Relaxed structures from a DFT study of P on B's site at the As core of the 90° Shockley partial in BAs (F-43m)

They can include metastable forms and reference structures, such as a clean host or a free molecule. Learned potentials proposed many of the starting structures, and made any amorphous part.

The defect in the dipole's cell (As288B287P), relaxed in r2SCAN:
576
Lattice="16.5858 -16.6472 0.0114 18.557 16.6472 -0.0169 0 0 13.5337" pbc="T T T"
As 17.334 -14.206 0.027
B 19.245 -13.492 0.025
As 13.272 -11.467 0.015
As 19.154 -11.42 0.017
B 15.229 -10.75 0.016
B 21.071 -10.696 0.01
As 9.274 -8.692 0.013
As 15.197 -8.666 0.013
As 21.044 -8.641 0.008
B 17.157 -7.969 0.012
As 17.177 -5.892 0.013
As 22.996 -5.902 0.002
B 7.26 -5.172 0.008
B 13.26 -5.183 0.008
B 19.141 -5.2 0.01
B 24.941 -5.243 0.009
As 30.679 -3.252 0.012
As 24.993 -3.189 0.025
As 7.196 -3.078 0.003
As 13.339 -3.093 0.009
As 19.219 -3.127 0.013
B 3.228 -2.427 0.026
B 15.352 -2.419 0.011
B 21.186 -2.436 0.01
As 21.332 -0.358 0.017
As 32.377 -0.393 -0.004
As 15.563 -0.343 0.024
B 23.302 0.337 0.015
B 1.016 0.355 0.043
B 17.544 0.35 0.011
As 29.969 2.314 0.014
As 17.777 2.423 0.011
As 23.661 2.402 0.006
As 6.492 2.492 0.006
As 12.059 2.554 0.022
B 19.761 3.123 0.011
B 31.919 3.102 0.004
B 13.994 3.176 0.008
As 14.073 5.226 0.005
As 19.876 5.198 0.007
As 25.806 5.165 0.022
B 27.817 5.823 0.006
B 16.016 5.9 0.004
B 21.856 5.886 0.01
As 16.055 7.959 0.004
As 21.899 7.969 0.005
B 12.196 8.637 0.005
B 17.996 8.658 0.002
B 23.869 8.661 0.007
As 12.195 10.675 0.015
As 17.985 10.728 0.002
As 23.86 10.756 0.001
B 14.125 11.357 0.002
B 19.922 11.432 0.002
As 19.852 13.508 0.004
B 15.971 14.168 0
B 26.937 -2.581 0.065
As 3.008 -0.335 0.073
B 6.747 0.397 0.078
B 25.722 3.065 0.051
As 27.297 -0.581 0.325
B 11.601 0.569 0.297
B 9.949 0.566 0.993
As 9.323 2.543 1.526
B 10.281 -5.13 1.648
As 10.305 -3.01 1.59
B 7.364 5.976 1.641
As 14.405 -14.227 1.71
B 16.333 -13.505 1.713
As 16.233 -11.433 1.708
As 22.041 -11.39 1.693
B 12.248 -10.797 1.705
B 18.171 -10.731 1.706
As 12.232 -8.683 1.698
As 18.136 -8.659 1.703
As 23.935 -8.639 1.676
B 8.286 -7.97 1.707
B 14.207 -7.977 1.706
B 20.078 -7.958 1.7
B 25.879 -7.991 1.689
As 25.883 -5.96 1.696
As 14.227 -5.881 1.706
As 20.097 -5.894 1.7
As 8.292 -5.843 1.695
B 27.821 -5.315 1.731
B 16.21 -5.198 1.706
B 22.047 -5.21 1.694
As 4.253 -3.1 1.719
As 16.29 -3.117 1.711
As 22.115 -3.144 1.697
B 29.746 -2.581 1.708
B 24.068 -2.48 1.705
B 6.209 -2.364 1.73
B 12.385 -2.357 1.683
B 18.277 -2.427 1.706
As 29.568 -0.55 1.654
As 18.445 -0.35 1.714
As 24.215 -0.399 1.68
B 33.256 0.339 1.698
B 14.687 0.362 1.728
B 20.422 0.35 1.708
As 26.716 2.301 1.736
As 14.89 2.438 1.702
As 20.705 2.42 1.707
As 3.644 2.458 1.71
B 28.861 2.952 1.696
B 16.85 3.124 1.704
B 22.731 3.101 1.717
B 5.521 3.2 1.688
B 11.174 3.307 1.683
As 28.819 5.096 1.692
As 16.958 5.196 1.698
As 22.832 5.185 1.706
As 11.201 5.312 1.689
B 13.14 5.933 1.694
B 18.917 5.894 1.698
B 24.833 5.855 1.722
As 13.162 7.969 1.697
As 18.964 7.969 1.696
As 24.867 7.966 1.703
B 15.096 8.648 1.698
B 20.921 8.667 1.696
As 15.087 10.698 1.7
As 20.915 10.749 1.695
B 17.007 11.414 1.694
B 22.868 11.459 1.695
As 16.94 13.481 1.693
B 18.85 14.199 1.695
As 18.64 16.289 1.702
As 27.83 -3.284 1.763
As 12.724 -0.285 1.768
B 26.195 0.26 1.841
B 3.977 0.379 1.773
As 6.042 -0.264 1.87
As 9.845 -0.237 3.027
B 8.349 3.282 3.248
B 9.407 -2.301 3.29
As 8.329 5.306 3.312
As 17.332 -14.205 3.407
B 19.244 -13.489 3.408
As 13.281 -11.456 3.396
As 19.151 -11.423 3.398
B 15.235 -10.746 3.398
B 21.071 -10.715 3.391
As 9.277 -8.691 3.394
As 15.202 -8.664 3.395
As 21.039 -8.658 3.389
B 11.247 -7.961 3.385
B 17.16 -7.97 3.394
B 22.971 -7.972 3.374
As 17.18 -5.893 3.394
As 22.977 -5.932 3.384
As 11.257 -5.841 3.368
B 24.919 -5.303 3.383
B 13.251 -5.165 3.398
B 19.142 -5.2 3.392
B 7.312 -5.112 3.397
As 24.938 -3.282 3.388
As 30.667 -3.222 3.413
As 13.307 -3.068 3.408
As 19.223 -3.128 3.392
As 7.304 -2.974 3.393
B 3.211 -2.43 3.402
B 15.335 -2.411 3.407
B 21.187 -2.439 3.388
As 21.346 -0.364 3.384
As 32.341 -0.384 3.377
As 2.983 -0.338 3.419
As 15.537 -0.336 3.448
B 23.309 0.303 3.365
B 30.344 0.299 3.363
B 1.006 0.357 3.401
B 11.785 0.395 3.443
B 17.536 0.352 3.423
As 17.778 2.425 3.399
As 23.698 2.367 3.412
As 29.979 2.364 3.378
As 12.02 2.483 3.371
As 6.469 2.561 3.395
B 25.8 3.005 3.444
B 13.968 3.14 3.39
B 19.763 3.124 3.396
B 31.931 3.112 3.379
As 25.832 5.127 3.419
As 14.059 5.205 3.385
As 19.879 5.201 3.391
B 27.833 5.828 3.39
B 16.008 5.887 3.388
B 21.862 5.892 3.392
B 10.249 5.974 3.373
As 16.05 7.949 3.387
As 10.253 8 3.382
As 21.908 7.98 3.387
B 12.2 8.637 3.39
B 17.99 8.654 3.387
B 23.884 8.683 3.389
As 12.199 10.669 3.402
As 17.981 10.725 3.385
As 23.888 10.791 3.384
B 14.12 11.374 3.397
B 19.917 11.429 3.385
As 19.842 13.504 3.384
B 15.967 14.177 3.385
B 26.847 -2.599 3.458
As 26.571 -0.591 3.682
B 6.928 0.566 3.692
B 8.571 0.56 4.402
As 9.187 2.526 4.927
As 10.293 -3.01 5.04
As 24.255 -0.54 4.957
B 7.37 5.962 5.029
As 14.398 -14.225 5.097
B 16.33 -13.509 5.099
As 16.231 -11.434 5.093
As 22.037 -11.383 5.091
B 12.278 -10.758 5.087
B 18.169 -10.734 5.091
As 12.25 -8.662 5.078
As 18.133 -8.663 5.088
As 23.937 -8.644 5.063
B 8.287 -7.973 5.087
B 14.219 -7.965 5.086
B 20.074 -7.967 5.082
B 25.875 -7.979 5.082
As 14.237 -5.877 5.084
As 20.089 -5.905 5.083
As 25.878 -5.948 5.088
As 8.292 -5.849 5.084
B 27.82 -5.308 5.1
B 16.218 -5.196 5.086
B 22.034 -5.231 5.076
B 10.276 -5.131 5.066
As 27.812 -3.278 5.118
As 22.091 -3.179 5.078
As 4.232 -3.117 5.086
As 16.303 -3.119 5.088
B 24.033 -2.557 5.069
B 29.681 -2.512 5.082
B 6.168 -2.367 5.082
B 12.336 -2.351 5.121
B 18.291 -2.425 5.086
As 18.484 -0.351 5.096
As 29.519 -0.416 5.062
B 20.462 0.349 5.08
B 33.258 0.342 5.077
B 3.855 0.376 5.124
B 14.565 0.369 5.15
As 26.98 2.341 5.121
As 14.873 2.438 5.092
As 20.715 2.421 5.083
As 3.638 2.464 5.09
B 16.842 3.12 5.085
B 22.732 3.101 5.08
B 28.954 3.075 5.087
B 5.523 3.219 5.091
B 11.124 3.18 5.059
As 11.172 5.24 5.061
As 16.954 5.194 5.081
As 22.836 5.186 5.08
As 28.876 5.163 5.078
B 13.119 5.897 5.075
B 18.915 5.891 5.079
B 24.836 5.861 5.085
As 13.151 7.945 5.077
As 18.962 7.966 5.077
As 24.867 7.968 5.078
B 15.09 8.632 5.077
B 20.919 8.663 5.077
As 15.086 10.685 5.077
As 20.91 10.744 5.075
B 17.005 11.413 5.076
B 22.861 11.45 5.073
As 16.943 13.486 5.076
B 18.857 14.2 5.077
As 18.657 16.292 5.078
As 5.806 -0.284 5.173
As 12.489 -0.261 5.244
B 27.553 0.301 5.207
As 8.677 -0.266 6.405
B 9.141 -2.329 6.665
As 21.418 -0.368 6.739
B 23.449 0.31 6.726
B 30.409 0.288 6.749
As 23.731 2.377 6.74
B 8.346 3.262 6.66
As 8.32 5.29 6.717
As 17.333 -14.205 6.795
B 19.245 -13.492 6.794
As 13.282 -11.452 6.784
As 19.153 -11.42 6.785
B 15.235 -10.743 6.786
B 21.071 -10.698 6.779
As 9.28 -8.687 6.78
As 15.202 -8.66 6.781
As 21.041 -8.643 6.776
B 11.254 -7.971 6.768
B 17.161 -7.967 6.781
B 22.978 -7.956 6.759
As 11.271 -5.861 6.751
As 17.181 -5.889 6.781
As 22.99 -5.908 6.768
B 24.935 -5.256 6.78
B 7.261 -5.171 6.774
B 13.263 -5.18 6.775
B 19.145 -5.199 6.777
As 24.971 -3.209 6.783
As 30.662 -3.226 6.758
As 7.196 -3.078 6.77
As 13.341 -3.092 6.777
As 19.228 -3.125 6.779
B 26.913 -2.596 6.82
B 3.229 -2.426 6.792
B 15.354 -2.418 6.778
B 21.2 -2.439 6.77
As 32.365 -0.381 6.77
As 3.006 -0.335 6.836
As 15.567 -0.342 6.793
B 1.013 0.357 6.809
B 6.747 0.397 6.845
B 17.551 0.35 6.776
As 17.779 2.423 6.775
As 29.99 2.358 6.784
As 6.491 2.492 6.774
As 12.057 2.554 6.79
B 25.808 3.02 6.763
B 19.763 3.122 6.769
B 31.935 3.115 6.781
B 13.992 3.177 6.775
As 25.837 5.137 6.76
As 14.072 5.226 6.772
As 19.877 5.197 6.77
B 27.835 5.834 6.766
B 16.015 5.9 6.771
B 21.857 5.885 6.766
B 10.247 5.954 6.75
As 10.251 7.986 6.757
As 16.055 7.957 6.769
As 21.9 7.97 6.768
B 12.198 8.63 6.767
B 17.995 8.659 6.768
B 23.869 8.665 6.766
As 12.197 10.662 6.772
As 17.985 10.729 6.768
As 23.861 10.758 6.765
B 14.118 11.369 6.756
B 19.923 11.434 6.768
As 19.852 13.51 6.771
B 15.961 14.175 6.761
As 27.147 -0.587 6.988
B 11.599 0.57 7.065
B 9.947 0.566 7.762
As 9.322 2.543 8.293
As 23.934 -8.637 8.445
B 10.282 -5.13 8.416
As 10.306 -3.01 8.357
As 29.531 -0.558 8.394
B 20.47 0.35 8.441
B 22.742 3.096 8.439
B 24.835 5.86 8.449
B 7.363 5.977 8.41
As 14.407 -14.227 8.484
B 16.334 -13.505 8.486
As 16.234 -11.432 8.478
As 22.041 -11.389 8.461
B 12.249 -10.796 8.475
B 18.172 -10.729 8.476
As 12.233 -8.682 8.466
As 18.138 -8.657 8.472
B 8.287 -7.968 8.47
B 14.208 -7.976 8.474
B 20.081 -7.955 8.469
B 25.875 -7.988 8.462
As 25.88 -5.955 8.47
As 14.229 -5.88 8.474
As 20.102 -5.889 8.469
As 8.292 -5.841 8.462
B 27.825 -5.342 8.485
B 16.212 -5.197 8.473
B 22.053 -5.204 8.463
As 27.837 -3.33 8.495
As 4.253 -3.1 8.485
As 16.294 -3.116 8.477
As 22.127 -3.136 8.466
B 29.732 -2.59 8.459
B 24.083 -2.47 8.472
B 6.209 -2.364 8.496
B 12.386 -2.357 8.45
B 18.285 -2.426 8.47
As 18.472 -0.352 8.465
As 24.266 -0.397 8.462
As 12.724 -0.285 8.534
B 26.205 0.281 8.528
B 33.261 0.337 8.463
B 3.976 0.379 8.539
B 14.687 0.363 8.493
As 26.715 2.316 8.489
As 14.89 2.439 8.468
As 20.718 2.42 8.452
As 3.644 2.458 8.477
B 28.862 2.952 8.472
B 16.851 3.125 8.467
B 5.521 3.2 8.457
B 11.173 3.308 8.451
As 28.822 5.098 8.461
As 16.958 5.196 8.463
As 22.837 5.184 8.451
As 11.2 5.312 8.457
B 13.14 5.934 8.461
B 18.918 5.893 8.461
As 13.162 7.969 8.463
As 18.964 7.968 8.46
As 24.867 7.969 8.453
B 15.096 8.648 8.457
B 20.922 8.667 8.459
As 15.086 10.699 8.454
As 20.914 10.749 8.461
B 17.006 11.415 8.457
B 22.869 11.46 8.46
As 16.939 13.482 8.454
B 18.848 14.199 8.458
As 18.641 16.291 8.467
As 6.041 -0.264 8.636
As 9.844 -0.238 9.794
B 8.349 3.283 10.016
B 22.979 -7.956 10.144
As 11.256 -5.843 10.136
B 9.407 -2.3 10.057
As 27.249 -0.578 10.083
As 21.349 -0.355 10.145
As 32.352 -0.393 10.147
B 30.366 0.249 10.14
B 23.315 0.344 10.116
As 29.961 2.313 10.15
As 12.021 2.482 10.138
B 19.769 3.121 10.15
B 25.719 3.077 10.15
As 8.329 5.306 10.08
B 27.819 5.824 10.149
B 21.863 5.889 10.147
B 10.249 5.975 10.141
As 10.253 8 10.15
As 21.908 7.979 10.148
B 23.884 8.68 10.148
As 17.98 10.724 10.15
As 23.888 10.789 10.148
B 14.124 11.363 10.15
As 19.841 13.503 10.149
B 15.97 14.17 10.147
As 17.336 -14.204 10.176
B 19.246 -13.487 10.177
As 13.272 -11.471 10.165
As 19.154 -11.419 10.167
B 15.229 -10.753 10.168
B 21.075 -10.709 10.159
As 9.274 -8.691 10.162
As 15.199 -8.669 10.164
As 21.046 -8.648 10.157
B 11.244 -7.965 10.152
B 17.159 -7.971 10.163
As 17.181 -5.893 10.162
As 22.994 -5.907 10.153
B 24.936 -5.252 10.161
B 13.25 -5.167 10.165
B 19.145 -5.197 10.159
B 7.311 -5.112 10.163
As 24.987 -3.204 10.159
As 30.678 -3.241 10.161
As 13.307 -3.069 10.175
As 19.228 -3.125 10.16
As 7.303 -2.974 10.16
B 26.919 -2.595 10.182
B 3.21 -2.431 10.169
B 15.336 -2.411 10.172
B 21.196 -2.432 10.154
As 2.984 -0.338 10.186
As 15.543 -0.336 10.207
B 1.01 0.356 10.166
B 11.785 0.395 10.209
B 17.547 0.352 10.178
As 17.782 2.425 10.158
As 23.663 2.406 10.157
As 6.47 2.561 10.163
B 13.969 3.141 10.157
B 31.916 3.096 10.155
As 14.06 5.207 10.152
As 19.881 5.199 10.15
As 25.806 5.171 10.155
B 16.009 5.888 10.153
As 16.049 7.951 10.151
B 12.2 8.636 10.158
B 17.991 8.653 10.151
As 12.202 10.665 10.167
B 19.916 11.428 10.15
B 6.927 0.566 10.461
B 8.57 0.559 11.168
As 9.188 2.526 11.693
As 12.232 -8.683 11.845
As 23.94 -8.64 11.83
B 20.079 -7.959 11.85
B 25.876 -7.973 11.847
B 22.047 -5.212 11.846
B 10.274 -5.132 11.832
As 10.293 -3.01 11.807
B 6.167 -2.368 11.85
As 24.059 -0.446 11.835
B 33.271 0.333 11.841
B 20.446 0.353 11.848
As 20.7 2.425 11.849
B 16.847 3.12 11.849
B 22.708 3.118 11.848
B 11.125 3.179 11.825
As 28.823 5.111 11.844
As 11.173 5.239 11.827
As 16.956 5.195 11.846
As 22.824 5.197 11.847
B 13.119 5.9 11.844
B 18.918 5.889 11.845
B 7.372 5.965 11.796
As 13.15 7.949 11.847
As 18.963 7.964 11.843
As 24.861 7.974 11.846
B 15.091 8.633 11.843
B 20.92 8.66 11.843
As 15.087 10.684 11.842
As 20.91 10.741 11.841
B 17.006 11.41 11.843
B 22.861 11.446 11.84
As 16.945 13.48 11.841
B 18.856 14.198 11.845
As 18.664 16.292 11.848
As 14.397 -14.234 11.863
B 16.329 -13.51 11.866
As 16.231 -11.436 11.86
As 22.039 -11.381 11.858
B 12.254 -10.796 11.854
B 18.17 -10.732 11.858
As 18.135 -8.659 11.855
B 8.284 -7.974 11.854
B 14.209 -7.979 11.852
As 14.23 -5.885 11.851
As 20.096 -5.894 11.851
As 25.884 -5.938 11.853
As 8.29 -5.849 11.851
B 27.824 -5.305 11.869
B 16.214 -5.201 11.852
As 27.843 -3.276 11.883
As 22.106 -3.151 11.851
As 4.232 -3.119 11.853
As 16.3 -3.121 11.854
B 29.746 -2.568 11.855
B 24.068 -2.506 11.854
B 12.336 -2.352 11.887
B 18.287 -2.426 11.851
As 29.555 -0.533 11.851
As 18.474 -0.35 11.858
As 5.805 -0.285 11.941
P 26.238 0.203 11.944
B 3.855 0.375 11.891
B 14.569 0.369 11.913
As 14.875 2.438 11.857
As 3.64 2.464 11.858
As 26.741 2.475 11.867
B 28.904 2.964 11.851
B 5.524 3.22 11.859
B 24.822 5.871 11.853
As 12.492 -0.261 12.008
As 8.677 -0.266 13.172
B 9.14 -2.33 13.431
B 8.346 3.262 13.426
B 11.248 -7.977 13.534
B 22.98 -7.952 13.524
As 11.269 -5.865 13.516
B 30.418 0.255 13.527
As 8.321 5.29 13.482
B 10.248 5.953 13.515
As 10.253 7.986 13.521
